Q: What does WC give for γ-nickel orthosilicate (no spin)?
A: The energy with respect to the ferromagnetically initialized state is 668.2 meV per Ni atom.

Q: What does PBEsol+U give for trirutile-type nickel tantalate (no spin)?
A: The energy with respect to the ferromagnetically initialized state is 1997 meV per Ni atom.

Q: What does WC give for cubic nickel (Ni) (Fm-3m, No. 225) (no spin) (remark: doubtful: it includes the strain energy of another functional's geometry)?
A: The energy with respect to the ferromagnetically initialized state is 59.47 meV per Ni atom.

Q: What does DFT (r2SCAN) give for PdNi (Pmmn) (no spin) (remark: doubtful: it includes the strain energy of another functional's geometry)?
A: The energy with respect to the ferromagnetically initialized state is 188.8 meV per Ni atom.

Q: What does DFT (PBEsol) give for PdNiAg2 (Pmmm) (spins alternating (100) planes) (remark: doubtful: it includes the strain energy of another functional's geometry)?
A: The energy with respect to the ferromagnetically initialized state is -4.57 meV per Ni atom.